Relaxed structures from a DFT study of Li on Ga's site next to P on N's site in GaN (P63mc)

They can include metastable forms and reference structures, such as a clean host or a free molecule. Learned potentials proposed many of the starting structures, and made any amorphous part.

A periodic cell (Ga149LiN149P, charge -2), relaxed in DD-r2SCAN (18.4% exact exchange):
300
Lattice="15.8551 0 0 -7.9275 13.7309 0 0 0 15.4707" pbc="T T T"
Ga 7.927 4.578 -0.001
Ga 6.342 7.323 -0.001
Ga 9.512 7.323 -0.001
P -0.001 1.831 1.684
N 3.248 1.826 1.946
N 6.365 1.836 1.944
N 9.488 1.836 1.944
N 12.605 1.826 1.946
N -1.621 4.647 1.946
N 1.62 4.647 1.946
N 4.76 4.58 1.946
N 7.927 4.581 1.945
N 11.093 4.58 1.946
N -3.188 7.342 1.944
N -0.001 7.338 1.944
N 3.187 7.342 1.944
N 6.345 7.321 1.945
N 9.509 7.321 1.945
N -4.749 10.046 1.944
N 4.748 10.046 1.944
N -1.586 10.07 1.944
N 1.584 10.07 1.944
N 7.927 10.064 1.946
N -6.299 12.75 1.946
N -3.159 12.808 1.944
N -0.001 12.815 1.944
N 3.157 12.808 1.944
N 6.298 12.75 1.946
Ga 1.709 0.844 2.618
Ga 14.145 0.844 2.618
Ga 4.794 0.912 2.572
Ga 7.927 0.914 2.578
Ga 11.06 0.913 2.572
Ga 3.159 3.655 2.563
Ga 6.341 3.663 2.572
Ga 9.513 3.663 2.572
Ga 12.694 3.655 2.563
Ga -0.001 3.805 2.618
Ga -1.603 6.442 2.572
Ga 1.601 6.442 2.572
Ga 4.757 6.407 2.572
Ga 7.927 6.408 2.575
Ga 11.097 6.407 2.572
Ga -3.171 9.155 2.578
Ga -0.001 9.159 2.573
Ga 3.169 9.155 2.578
Ga 6.343 9.154 2.572
Ga 9.511 9.154 2.572
Ga -4.736 11.869 2.572
Ga -1.582 11.898 2.573
Ga 1.581 11.898 2.573
Ga 4.734 11.869 2.572
Ga 7.927 11.913 2.563
N 4.771 0.912 4.526
N 7.927 0.912 4.526
N 11.082 0.912 4.526
N 3.172 3.662 4.522
N 6.344 3.662 4.522
N 9.51 3.662 4.522
N 12.682 3.662 4.522
N -1.591 6.423 4.526
N 1.589 6.423 4.526
N 4.757 6.41 4.522
N 7.927 6.408 4.524
N 11.096 6.41 4.522
N -3.169 9.156 4.526
N -0.001 9.159 4.522
N 3.168 9.156 4.526
N 6.34 9.152 4.522
N 9.514 9.152 4.522
N -4.746 11.889 4.526
N -1.582 11.898 4.522
N 1.581 11.898 4.522
N 4.745 11.889 4.526
N 7.927 11.898 4.522
N 1.623 0.893 4.568
N 14.23 0.893 4.568
N -0.001 3.706 4.568
Ga -0.001 1.831 5.091
Ga 4.756 4.577 5.148
Ga 11.098 4.577 5.147
Ga 7.927 10.069 5.148
Ga 3.187 1.833 5.164
Ga 6.346 1.831 5.157
Ga 9.508 1.831 5.157
Ga 12.667 1.833 5.164
Ga -1.597 4.59 5.164
Ga 1.595 4.59 5.164
Ga 7.927 4.577 5.154
Ga -3.174 7.327 5.157
Ga -0.001 7.327 5.153
Ga 3.173 7.327 5.157
Ga 6.341 7.323 5.154
Ga 9.512 7.323 5.154
Ga -4.755 10.065 5.157
Ga -1.585 10.07 5.157
Ga 1.584 10.07 5.157
Ga 4.754 10.065 5.157
Ga -6.336 12.8 5.164
Ga -3.168 12.814 5.153
Ga -0.001 12.814 5.157
Ga 3.167 12.814 5.153
Ga 6.335 12.8 5.164
N -0.001 1.831 7.066
N 3.181 1.834 7.106
N 6.345 1.833 7.101
N 9.508 1.833 7.101
N 12.673 1.834 7.106
N -1.594 4.585 7.106
N 1.593 4.585 7.106
N 4.762 4.581 7.094
N 7.927 4.578 7.101
N 11.092 4.581 7.094
N -3.175 7.326 7.101
N -0.001 7.327 7.099
N 3.174 7.326 7.101
N 6.342 7.323 7.101
N 9.511 7.323 7.101
N -4.757 10.065 7.101
N -1.586 10.07 7.103
N 1.585 10.07 7.103
N 4.755 10.065 7.101
N 7.927 10.062 7.094
N -6.34 12.805 7.106
N -3.168 12.814 7.099
N -0.001 12.815 7.103
N 3.167 12.814 7.099
N 6.339 12.805 7.106
Ga 1.58 0.918 7.714
Ga 4.76 0.914 7.734
Ga 7.927 0.916 7.738
Ga 11.094 0.914 7.734
Ga 14.274 0.918 7.714
Ga -0.001 3.656 7.714
Ga 3.176 3.665 7.729
Ga 6.341 3.663 7.735
Ga 9.512 3.663 7.735
Ga 12.677 3.665 7.729
Ga -1.587 6.412 7.734
Ga 1.585 6.412 7.734
Ga 4.757 6.407 7.735
Ga 7.927 6.408 7.735
Ga 11.097 6.407 7.735
Ga -3.172 9.154 7.738
Ga -0.001 9.154 7.738
Ga 3.171 9.154 7.738
Ga 6.342 9.153 7.735
Ga 9.511 9.153 7.735
Ga -4.754 11.898 7.734
Ga -1.586 11.9 7.738
Ga 1.585 11.9 7.738
Ga 4.752 11.898 7.734
Ga 7.927 11.893 7.729
N 1.586 0.915 9.658
N 4.763 0.911 9.671
N 7.927 0.915 9.68
N 11.091 0.911 9.671
N 14.268 0.915 9.658
N -0.001 3.663 9.658
N 3.178 3.666 9.662
N 6.342 3.662 9.678
N 9.511 3.662 9.678
N 12.675 3.666 9.662
N -1.586 6.416 9.671
N 1.585 6.416 9.671
N 4.757 6.408 9.678
N 7.927 6.408 9.679
N 11.097 6.408 9.678
N -3.171 9.154 9.68
N -0.001 9.155 9.681
N 3.17 9.154 9.68
N 6.341 9.153 9.678
N 9.512 9.153 9.678
N -4.75 11.896 9.671
N -1.585 11.9 9.681
N 1.584 11.9 9.681
N 4.749 11.896 9.671
N 7.927 11.891 9.662
Ga -0.001 1.831 10.313
Ga 3.172 1.834 10.295
Ga 6.34 1.83 10.317
Ga 9.514 1.83 10.317
Ga 12.681 1.834 10.295
Ga -1.59 4.578 10.295
Ga 1.588 4.578 10.295
Ga 4.754 4.576 10.318
Ga 7.927 4.576 10.316
Ga 11.1 4.576 10.318
Ga -3.171 7.322 10.317
Ga -0.001 7.321 10.318
Ga 3.169 7.322 10.317
Ga 6.34 7.324 10.316
Ga 9.513 7.324 10.316
Ga -4.757 10.071 10.317
Ga -1.586 10.069 10.317
Ga 1.585 10.069 10.317
Ga 4.756 10.071 10.317
Ga 7.927 10.071 10.318
Ga -6.344 12.812 10.295
Ga -3.173 12.817 10.318
Ga -0.001 12.816 10.317
Ga 3.172 12.817 10.318
Ga 6.343 12.812 10.295
N -0.001 1.831 12.243
N 3.19 1.842 12.218
N 12.664 1.843 12.217
N -1.606 4.588 12.217
N 1.605 4.588 12.217
N -6.343 12.793 12.218
N 6.342 12.793 12.217
N 6.344 1.832 12.256
N 9.51 1.832 12.256
N 4.759 4.579 12.257
N 7.927 4.578 12.258
N 11.094 4.579 12.257
N -3.174 7.325 12.256
N -0.001 7.322 12.257
N 3.172 7.325 12.256
N 6.342 7.323 12.258
N 9.512 7.323 12.258
N -4.757 10.067 12.256
N -1.586 10.07 12.258
N 1.584 10.07 12.258
N 4.755 10.067 12.256
N 7.927 10.065 12.257
N -3.173 12.816 12.257
N -0.001 12.815 12.258
N 3.172 12.816 12.257
Ga 1.609 0.901 12.872
Ga 4.748 0.921 12.9
Ga 7.927 0.917 12.894
Ga 11.106 0.921 12.899
Ga 14.244 0.901 12.872
Ga -0.001 3.69 12.872
Ga 3.162 3.657 12.891
Ga 6.339 3.661 12.895
Ga 9.515 3.661 12.895
Ga 12.692 3.657 12.891
Ga -1.587 6.398 12.899
Ga 1.586 6.398 12.9
Ga 4.754 6.406 12.895
Ga 7.927 6.408 12.893
Ga 11.1 6.406 12.895
Ga -0.001 9.15 12.895
Ga -3.173 9.153 12.894
Ga 3.172 9.153 12.894
Ga 6.342 9.156 12.895
Ga 9.512 9.156 12.895
Ga -4.766 11.904 12.9
Ga -1.59 11.902 12.895
Ga 1.589 11.902 12.895
Ga 4.765 11.904 12.9
Ga 7.927 11.91 12.891
N 1.72 0.838 14.729
N 14.134 0.838 14.729
N -0.001 3.818 14.729
N 4.785 0.919 14.836
N 7.927 0.916 14.834
N 11.068 0.919 14.836
N 3.172 3.662 14.834
N 6.344 3.666 14.838
N 9.51 3.666 14.838
N 12.682 3.663 14.834
N -1.604 6.432 14.836
N 1.602 6.432 14.836
N 4.761 6.408 14.838
N 7.927 6.408 14.836
N 11.093 6.408 14.838
N 6.344 9.15 14.838
N 9.51 9.15 14.838
N -3.172 9.154 14.834
N -0.001 9.157 14.837
N 3.17 9.154 14.834
N -4.745 11.873 14.836
N -1.584 11.899 14.837
N 1.582 11.899 14.837
N 4.744 11.873 14.836
N 7.927 11.899 14.834
Li 0 1.831 14.931
Ga 3.137 1.809 15.455
Ga 6.344 1.831 15.468
Ga 9.509 1.831 15.468
Ga 12.717 1.809 15.455
Ga -1.551 4.559 15.455
Ga 1.549 4.559 15.455
Ga 4.743 4.57 15.468
Ga 11.11 4.57 15.468
Ga -3.173 7.326 15.468
Ga -0.001 7.313 15.46
Ga 3.172 7.326 15.468
Ga -4.756 10.067 15.468
Ga -1.588 10.069 15.466
Ga 1.586 10.069 15.466
Ga 4.755 10.067 15.468
Ga 7.927 10.084 15.468
Ga -3.181 12.821 15.46
Ga -0.001 12.817 15.466
Ga 3.179 12.821 15.46
Ga -6.341 12.855 15.455
Ga 6.339 12.855 15.455

A periodic cell (Ga149LiN149P, charge -1, net moment 1 μB), relaxed in r2SCAN:
300
Lattice="15.919 0 0 -7.9595 13.7863 0 0 0 15.5531" pbc="T T T"
Ga 4.769 4.592 -0.001
Ga 7.958 4.597 -0.001
Ga 11.148 4.592 -0.001
Ga 6.367 7.352 -0.001
Ga 9.549 7.352 -0.001
Ga 7.958 10.117 -0.001
P -0.001 1.838 1.701
N 3.268 1.838 1.953
N 6.391 1.844 1.951
N 9.525 1.844 1.951
N 12.648 1.838 1.953
N 4.781 4.599 1.955
N 7.958 4.6 1.954
N 11.136 4.599 1.955
N -1.636 4.67 1.953
N 1.633 4.67 1.953
N -3.203 7.372 1.951
N -0.001 7.367 1.953
N 3.2 7.372 1.951
N 6.37 7.351 1.954
N 9.547 7.351 1.954
N -4.77 10.085 1.951
N -1.593 10.11 1.952
N 1.591 10.11 1.952
N 4.767 10.085 1.951
N 7.958 10.103 1.955
N -6.326 12.793 1.953
N 6.323 12.793 1.953
N -3.173 12.86 1.953
N -0.001 12.867 1.952
N 3.17 12.86 1.953
Ga 1.759 0.822 2.608
Ga 14.158 0.822 2.608
Ga 4.824 0.914 2.591
Ga 7.958 0.918 2.594
Ga 11.093 0.914 2.591
Ga 3.183 3.677 2.584
Ga 6.369 3.679 2.589
Ga 9.548 3.679 2.589
Ga 12.734 3.677 2.584
Ga -0.001 3.871 2.608
Ga 4.778 6.435 2.589
Ga 7.958 6.434 2.591
Ga 11.139 6.435 2.589
Ga -1.614 6.479 2.591
Ga 1.611 6.479 2.591
Ga -3.184 9.192 2.594
Ga -0.001 9.198 2.589
Ga 3.181 9.192 2.594
Ga 6.367 9.188 2.589
Ga 9.549 9.188 2.589
Ga -4.748 11.908 2.591
Ga -1.587 11.945 2.589
Ga 1.584 11.945 2.589
Ga 4.745 11.908 2.591
Ga 7.958 11.948 2.584
N 4.786 0.916 4.549
N 7.958 0.917 4.549
N 11.13 0.916 4.549
N 3.183 3.677 4.545
N 6.368 3.676 4.545
N 9.548 3.676 4.545
N 12.733 3.677 4.545
N -1.596 6.446 4.549
N 1.593 6.446 4.549
N 4.775 6.435 4.545
N 7.958 6.434 4.546
N 11.141 6.435 4.545
N -3.183 9.192 4.549
N -0.001 9.195 4.545
N 3.18 9.192 4.549
N 6.365 9.19 4.545
N 9.551 9.19 4.545
N -4.768 11.94 4.549
N -1.59 11.946 4.545
N 1.587 11.946 4.545
N 4.765 11.94 4.549
N 7.958 11.947 4.545
N 1.616 0.904 4.557
N 14.3 0.904 4.557
N -0.001 3.706 4.557
Ga -0.001 1.838 5.135
Ga 3.197 1.842 5.189
Ga 6.371 1.839 5.188
Ga 9.545 1.839 5.188
Ga 12.719 1.842 5.189
Ga -1.604 4.607 5.189
Ga 1.601 4.607 5.189
Ga 4.776 4.597 5.18
Ga 7.958 4.596 5.184
Ga 11.14 4.597 5.18
Ga -3.188 7.357 5.188
Ga -0.001 7.358 5.185
Ga 3.186 7.356 5.188
Ga 6.367 7.353 5.184
Ga 9.55 7.353 5.184
Ga -4.776 10.105 5.188
Ga -1.592 10.111 5.186
Ga 1.589 10.111 5.186
Ga 4.773 10.105 5.188
Ga 7.958 10.108 5.18
Ga -6.364 12.853 5.189
Ga -3.181 12.865 5.185
Ga -0.001 12.866 5.186
Ga 3.178 12.865 5.185
Ga 6.362 12.853 5.189
N -0.001 1.838 7.105
N 3.186 1.839 7.139
N 6.368 1.84 7.139
N 9.548 1.84 7.14
N 12.73 1.839 7.139
N -1.596 4.598 7.139
N 1.593 4.598 7.139
N 4.777 4.597 7.134
N 7.958 4.596 7.138
N 11.139 4.597 7.134
N -3.187 7.354 7.139
N -0.001 7.355 7.137
N 3.185 7.354 7.139
N 6.367 7.353 7.138
N 9.549 7.353 7.138
N -4.777 10.108 7.14
N -1.593 10.11 7.139
N 1.59 10.11 7.139
N 4.775 10.108 7.14
N 7.958 10.107 7.134
N -6.368 12.864 7.139
N -3.183 12.866 7.137
N -0.001 12.867 7.139
N 3.18 12.866 7.138
N 6.365 12.864 7.139
Ga 1.585 0.922 7.768
Ga 4.777 0.918 7.777
Ga 7.958 0.919 7.78
Ga 11.14 0.918 7.777
Ga 14.331 0.922 7.768
Ga -0.001 3.671 7.768
Ga 3.186 3.678 7.774
Ga 6.366 3.678 7.778
Ga 9.55 3.678 7.778
Ga 12.731 3.678 7.774
Ga -1.593 6.437 7.777
Ga 1.59 6.437 7.777
Ga 4.775 6.433 7.778
Ga 7.958 6.434 7.777
Ga 11.141 6.433 7.778
Ga -3.185 9.191 7.78
Ga -0.001 9.192 7.78
Ga 3.182 9.191 7.78
Ga 6.367 9.19 7.778
Ga 9.549 9.19 7.778
Ga -4.775 11.947 7.777
Ga -1.593 11.948 7.78
Ga 1.59 11.948 7.78
Ga 4.772 11.947 7.777
Ga 7.958 11.945 7.774
N 1.587 0.921 9.722
N 4.777 0.917 9.725
N 7.958 0.919 9.73
N 11.139 0.917 9.725
N 14.329 0.921 9.722
N -0.001 3.673 9.722
N 3.186 3.679 9.72
N 6.366 3.677 9.729
N 9.55 3.677 9.729
N 12.73 3.679 9.72
N -1.593 6.437 9.725
N 1.59 6.437 9.725
N 4.775 6.434 9.729
N 7.958 6.434 9.73
N 11.141 6.434 9.729
N -3.185 9.191 9.73
N -0.001 9.192 9.73
N 3.182 9.191 9.73
N 6.367 9.19 9.729
N 9.55 9.19 9.729
N -4.774 11.947 9.725
N -1.593 11.948 9.73
N 1.59 11.948 9.73
N 4.771 11.947 9.725
N 7.958 11.944 9.72
Ga -0.001 1.838 10.389
Ga 3.184 1.84 10.36
Ga 6.366 1.838 10.37
Ga 9.551 1.838 10.37
Ga 12.732 1.84 10.36
Ga -1.595 4.596 10.36
Ga 1.593 4.596 10.36
Ga 4.773 4.595 10.372
Ga 7.958 4.595 10.371
Ga 11.143 4.595 10.372
Ga -3.185 7.352 10.37
Ga -0.001 7.352 10.371
Ga 3.182 7.352 10.37
Ga 6.366 7.353 10.371
Ga 9.55 7.353 10.371
Ga -4.777 10.111 10.37
Ga -1.593 10.11 10.371
Ga 1.591 10.11 10.371
Ga 4.775 10.111 10.37
Ga 7.958 10.111 10.372
Ga -6.37 12.865 10.36
Ga -3.186 12.868 10.371
Ga -0.001 12.867 10.371
Ga 3.183 12.868 10.372
Ga 6.367 12.865 10.36
N -0.001 1.838 12.345
N 3.197 1.845 12.3
N 6.369 1.84 12.319
N 9.547 1.84 12.319
N 12.72 1.845 12.3
N -1.606 4.605 12.3
N 1.604 4.605 12.3
N 4.776 4.597 12.322
N 7.958 4.596 12.322
N 11.14 4.597 12.322
N -3.188 7.355 12.319
N -0.001 7.353 12.32
N 3.185 7.355 12.319
N 6.367 7.353 12.322
N 9.549 7.353 12.322
N -4.777 10.107 12.319
N -1.593 10.11 12.321
N 1.59 10.11 12.321
N 4.774 10.107 12.319
N 7.958 10.108 12.322
N -6.368 12.852 12.3
N -3.185 12.867 12.32
N -0.001 12.867 12.321
N 3.183 12.867 12.32
N 6.365 12.852 12.3
Ga 1.62 0.903 12.961
Ga 4.775 0.922 12.966
Ga 7.958 0.92 12.961
Ga 11.142 0.922 12.966
Ga 14.297 0.903 12.961
Ga -0.001 3.71 12.961
Ga 3.179 3.674 12.964
Ga 6.365 3.676 12.963
Ga 9.551 3.676 12.963
Ga 12.738 3.674 12.964
Ga -1.596 6.433 12.966
Ga 1.593 6.433 12.966
Ga 4.774 6.433 12.963
Ga 7.958 6.434 12.961
Ga 11.142 6.433 12.963
Ga -3.186 9.191 12.961
Ga -0.001 9.189 12.963
Ga 3.183 9.191 12.961
Ga 6.367 9.192 12.963
Ga 9.55 9.192 12.963
Ga -4.779 11.947 12.966
Ga -1.595 11.949 12.963
Ga 1.592 11.949 12.963
Ga 4.776 11.947 12.966
Ga 7.958 11.953 12.964
N 1.696 0.858 14.862
N 4.801 0.92 14.912
N 7.958 0.918 14.91
N 11.115 0.92 14.912
N 14.22 0.858 14.862
Li -0.001 1.838 14.894
N 3.185 3.678 14.916
N 6.369 3.68 14.915
N 9.547 3.68 14.915
N 12.731 3.678 14.916
N -0.001 3.799 14.862
N 4.778 6.434 14.915
N 7.958 6.434 14.913
N 11.138 6.434 14.915
N -1.607 6.457 14.912
N 1.605 6.457 14.912
N -3.184 9.192 14.91
N -0.001 9.194 14.914
N 3.182 9.192 14.91
N 6.368 9.187 14.915
N 9.549 9.187 14.915
N -4.764 11.925 14.912
N -1.59 11.947 14.914
N 1.588 11.947 14.914
N 4.762 11.925 14.912
N 7.958 11.945 14.916
Ga 3.17 1.824 15.54
Ga 6.372 1.839 15.549
Ga 9.544 1.839 15.549
Ga 12.747 1.824 15.541
Ga -1.574 4.592 15.54
Ga 1.571 4.592 15.54
Ga -0.001 7.349 15.545
Ga -3.189 7.358 15.55
Ga 3.186 7.358 15.55
Ga -4.775 10.105 15.55
Ga -1.594 10.11 15.549
Ga 1.592 10.11 15.549
Ga 4.772 10.105 15.55
Ga -6.362 12.886 15.54
Ga -3.189 12.869 15.545
Ga -0.001 12.868 15.549
Ga 3.186 12.869 15.545
Ga 6.36 12.886 15.541

A periodic cell (Ga149LiN149P, charge -2), relaxed in r2SCAN:
300
Lattice="15.919 0 0 -7.9595 13.7863 0 0 0 15.5531" pbc="T T T"
Ga 7.959 4.596 0
Ga 6.368 7.352 0
Ga 9.55 7.352 0
P -0.001 1.838 1.692
N 3.26 1.833 1.955
N 6.391 1.843 1.953
N 9.527 1.843 1.953
N 12.657 1.833 1.955
N 4.779 4.598 1.955
N 7.959 4.599 1.954
N 11.139 4.598 1.955
N -1.627 4.665 1.955
N 1.625 4.665 1.955
N -3.201 7.371 1.953
N -0.001 7.368 1.953
N 3.199 7.371 1.953
N 6.37 7.351 1.954
N 9.548 7.351 1.954
N -4.769 10.087 1.953
N -1.592 10.11 1.953
N 1.591 10.11 1.953
N 4.767 10.087 1.953
N 7.959 10.105 1.955
N -6.325 12.803 1.955
N 6.324 12.803 1.955
N -3.172 12.86 1.953
N -0.001 12.867 1.953
N 3.17 12.86 1.953
Ga 1.712 0.849 2.633
Ga 14.205 0.849 2.633
Ga 4.812 0.917 2.587
Ga 7.959 0.918 2.592
Ga 11.105 0.917 2.587
Ga 3.172 3.67 2.578
Ga 6.366 3.678 2.586
Ga 9.551 3.678 2.586
Ga 12.746 3.67 2.578
Ga -0.001 3.816 2.633
Ga 4.776 6.433 2.586
Ga 7.959 6.434 2.59
Ga 11.142 6.433 2.586
Ga -1.609 6.467 2.587
Ga 1.608 6.467 2.587
Ga -3.184 9.191 2.592
Ga -0.001 9.196 2.587
Ga 3.182 9.191 2.592
Ga 6.368 9.191 2.586
Ga 9.549 9.191 2.586
Ga -4.755 11.917 2.587
Ga -1.589 11.946 2.587
Ga 1.587 11.946 2.587
Ga 4.754 11.917 2.587
Ga 7.959 11.961 2.578
N 4.79 0.916 4.548
N 7.959 0.916 4.548
N 11.128 0.916 4.548
N 3.184 3.677 4.545
N 6.369 3.676 4.544
N 9.548 3.676 4.544
N 12.733 3.677 4.545
N -1.597 6.449 4.548
N 1.596 6.449 4.548
N 4.776 6.436 4.544
N 7.959 6.434 4.546
N 11.141 6.436 4.544
N -3.182 9.192 4.548
N -0.001 9.195 4.545
N 3.18 9.192 4.548
N 6.366 9.189 4.544
N 9.552 9.189 4.544
N -4.766 11.937 4.548
N -1.589 11.946 4.545
N 1.587 11.946 4.545
N 4.764 11.937 4.548
N 7.959 11.947 4.545
N 1.63 0.897 4.592
N 14.288 0.897 4.592
N -0.001 3.721 4.592
Ga -0.001 1.838 5.121
Ga 3.2 1.84 5.193
Ga 6.371 1.839 5.185
Ga 9.546 1.839 5.185
Ga 12.718 1.84 5.193
Ga -1.603 4.609 5.193
Ga 1.601 4.609 5.193
Ga 4.775 4.595 5.176
Ga 7.959 4.596 5.182
Ga 11.143 4.595 5.176
Ga -3.187 7.356 5.185
Ga -0.001 7.356 5.182
Ga 3.186 7.356 5.185
Ga 6.367 7.353 5.182
Ga 9.551 7.353 5.182
Ga -4.775 10.106 5.185
Ga -1.591 10.111 5.185
Ga 1.59 10.111 5.185
Ga 4.773 10.106 5.185
Ga 7.959 10.11 5.176
Ga -6.362 12.852 5.193
Ga -3.181 12.865 5.182
Ga -0.001 12.866 5.185
Ga 3.18 12.865 5.181
Ga 6.361 12.852 5.193
N -0.001 1.838 7.104
N 3.193 1.841 7.143
N 6.371 1.84 7.138
N 9.547 1.84 7.138
N 12.724 1.841 7.143
N -1.6 4.603 7.143
N 1.599 4.603 7.143
N 4.781 4.599 7.131
N 7.959 4.597 7.137
N 11.137 4.599 7.131
N -3.188 7.355 7.138
N -0.001 7.357 7.135
N 3.187 7.355 7.138
N 6.368 7.352 7.137
N 9.55 7.352 7.137
N -4.776 10.106 7.138
N -1.592 10.11 7.139
N 1.591 10.11 7.139
N 4.775 10.106 7.138
N 7.959 10.103 7.131
N -6.366 12.857 7.143
N -3.181 12.865 7.135
N -0.001 12.867 7.139
N 3.18 12.865 7.135
N 6.365 12.857 7.143
Ga 1.586 0.922 7.757
Ga 4.779 0.917 7.776
Ga 7.959 0.92 7.779
Ga 11.139 0.917 7.776
Ga 14.331 0.922 7.757
Ga -0.001 3.671 7.757
Ga 3.189 3.68 7.772
Ga 6.367 3.678 7.777
Ga 9.551 3.678 7.777
Ga 12.729 3.68 7.772
Ga -1.593 6.438 7.776
Ga 1.592 6.438 7.776
Ga 4.776 6.433 7.777
Ga 7.959 6.434 7.777
Ga 11.142 6.433 7.777
Ga -3.185 9.191 7.779
Ga -0.001 9.191 7.78
Ga 3.184 9.191 7.779
Ga 6.368 9.19 7.777
Ga 9.55 9.19 7.777
Ga -4.773 11.946 7.776
Ga -1.593 11.948 7.78
Ga 1.591 11.948 7.78
Ga 4.771 11.946 7.776
Ga 7.959 11.941 7.772
N 1.592 0.919 9.71
N 4.782 0.915 9.722
N 7.959 0.919 9.73
N 11.136 0.915 9.722
N 14.326 0.919 9.71
N -0.001 3.677 9.71
N 3.191 3.681 9.714
N 6.368 3.677 9.728
N 9.55 3.677 9.728
N 12.727 3.681 9.714
N -1.593 6.442 9.722
N 1.591 6.442 9.722
N 4.776 6.434 9.728
N 7.959 6.434 9.73
N 11.142 6.434 9.728
N -3.184 9.191 9.73
N -0.001 9.192 9.731
N 3.183 9.191 9.73
N 6.367 9.19 9.728
N 9.551 9.19 9.728
N -4.769 11.944 9.722
N -1.592 11.948 9.731
N 1.59 11.948 9.731
N 4.768 11.944 9.722
N 7.959 11.939 9.714
Ga -0.001 1.838 10.371
Ga 3.185 1.841 10.351
Ga 6.366 1.838 10.373
Ga 9.552 1.838 10.373
Ga 12.732 1.841 10.351
Ga -1.596 4.596 10.351
Ga 1.595 4.596 10.351
Ga 4.773 4.595 10.373
Ga 7.959 4.595 10.372
Ga 11.144 4.595 10.373
Ga -3.183 7.352 10.373
Ga -0.001 7.351 10.373
Ga 3.182 7.352 10.373
Ga 6.366 7.353 10.372
Ga 9.552 7.353 10.372
Ga -4.777 10.111 10.373
Ga -1.593 10.11 10.373
Ga 1.591 10.11 10.373
Ga 4.775 10.111 10.373
Ga 7.959 10.112 10.373
Ga -6.37 12.864 10.351
Ga -3.186 12.868 10.373
Ga -0.001 12.867 10.373
Ga 3.185 12.868 10.373
Ga 6.368 12.864 10.351
N -0.001 1.838 12.31
N 3.203 1.85 12.283
N 6.37 1.839 12.32
N 9.548 1.839 12.32
N 12.715 1.85 12.283
N -1.613 4.607 12.283
N 1.611 4.607 12.283
N 4.778 4.597 12.322
N 7.959 4.596 12.322
N 11.139 4.598 12.322
N -3.187 7.355 12.32
N -0.001 7.351 12.321
N 3.185 7.355 12.32
N 6.367 7.353 12.322
N 9.55 7.353 12.322
N -4.776 10.107 12.32
N -1.592 10.11 12.322
N 1.591 10.11 12.322
N 4.774 10.107 12.32
N 7.959 10.106 12.322
N -6.369 12.844 12.283
N 6.367 12.844 12.283
N -3.186 12.868 12.321
N -0.001 12.867 12.322
N 3.184 12.868 12.321
Ga 1.617 0.904 12.943
Ga 14.301 0.904 12.943
Ga -0.001 3.706 12.943
Ga 4.767 0.925 12.969
Ga 7.959 0.921 12.963
Ga 11.151 0.925 12.969
Ga 3.175 3.672 12.961
Ga 6.365 3.676 12.964
Ga 9.553 3.676 12.964
Ga 12.743 3.672 12.961
Ga -1.594 6.424 12.969
Ga 1.592 6.424 12.969
Ga 4.773 6.432 12.964
Ga 7.959 6.434 12.962
Ga 11.144 6.432 12.964
Ga -3.186 9.19 12.963
Ga -0.001 9.187 12.965
Ga 3.185 9.19 12.963
Ga 6.367 9.193 12.964
Ga 9.55 9.193 12.964
Ga -4.785 11.952 12.969
Ga -1.596 11.95 12.965
Ga 1.595 11.95 12.965
Ga 4.784 11.952 12.969
Ga 7.959 11.958 12.961
N 1.722 0.843 14.809
N 14.195 0.843 14.809
N -0.001 3.828 14.809
N 4.804 0.922 14.914
N 7.959 0.919 14.912
N 11.114 0.922 14.914
N 3.184 3.677 14.912
N 6.369 3.68 14.916
N 9.548 3.68 14.916
N 12.734 3.677 14.912
N 4.78 6.434 14.916
N 7.959 6.434 14.914
N 11.138 6.434 14.916
N -1.61 6.457 14.914
N 1.608 6.457 14.914
N -3.185 9.191 14.912
N -0.001 9.194 14.915
N 3.183 9.191 14.912
N 6.369 9.187 14.916
N 9.549 9.187 14.916
N -4.765 11.922 14.914
N -1.59 11.947 14.915
N 1.589 11.947 14.915
N 4.763 11.922 14.914
N 7.959 11.948 14.912
Li -0.001 1.838 15.013
Ga 3.149 1.816 15.538
Ga 12.769 1.816 15.538
Ga -1.556 4.577 15.538
Ga 1.555 4.577 15.538
Ga -0.001 7.343 15.543
Ga -1.594 10.109 15.549
Ga 1.593 10.109 15.549
Ga -6.366 12.908 15.538
Ga -3.193 12.872 15.543
Ga -0.001 12.869 15.549
Ga 3.192 12.872 15.543
Ga 6.365 12.908 15.538
Ga 6.37 1.838 15.551
Ga 9.548 1.838 15.551
Ga 4.762 4.588 15.551
Ga 11.156 4.588 15.551
Ga -3.186 7.355 15.551
Ga 3.184 7.355 15.551
Ga -4.775 10.108 15.551
Ga 4.774 10.108 15.551
Ga 7.959 10.125 15.551
